α-cristobalite SiO2(101) with 4.9 single Si-OH groups per nm², reaction O-Sc(C5H5)2* + O3 → O-Sc(C5H5)(C5H5O3)* (oxidant's insertion; following O-H* + ScCp3 → O-Sc(C5H5)2* + CpH; the grafted Sc is bonded to one O and one OH of the surface), 1.63 nm² surface cell / transition-state theory on HSE06-D3(BJ)//r2SCAN+rVV10 (remark: not checked against measurements; one determinant describes ozone poorly) / log₁₀ of the rate of crossing the barrier from the gas, per free site, in s⁻¹, at p = 1 Torr and T = 100 °C 1.0 / log₁₀ of the rate of crossing the barrier from the gas, per free site, in s⁻¹, at p = 1 Torr and T = 200 °C 1.0 / log₁₀ of the rate of crossing the barrier from the gas, per free site, in s⁻¹, at p = 1 Torr and T = 300 °C 1.0 / log₁₀ of the rate of crossing the barrier from the gas, per free site, in s⁻¹, at p = 1 Torr and T = 400 °C 1.1
Cl/Ge(001)-(2×1), Cl-covered everywhere but the reaction site, reaction SiH3CH3(g) → SiH3* + CH3* (dissociative adsorption) at the two atoms of one dimer (bare Ge and bare Ge), 2.56 nm² surface cell / transition-state theory on rev-vdW-DF2//r2SCAN+rVV10 (remark: r2SCAN+rVV10 missed its lab check on barriers; a higher saddle may lie on the way) / log₁₀ of the rate of crossing the barrier from the gas, per free site, in s⁻¹, at p = 1 Torr and T = 300 °C -7.2 / log₁₀ of the rate of crossing the barrier from the gas, per free site, in s⁻¹, at p = 1 Torr and T = 400 °C -6.0 / log₁₀ of the rate of crossing the barrier from the gas, per free site, in s⁻¹, at p = 1 Torr and T = 500 °C -5.0 / log k (base 10, s⁻¹) referenced to the adsorbed state, T = 300 °C -3.0 / log k (base 10, s⁻¹) referenced to the adsorbed state, T = 400 °C -0.8 / log k (base 10, s⁻¹) referenced to the adsorbed state, T = 500 °C 0.9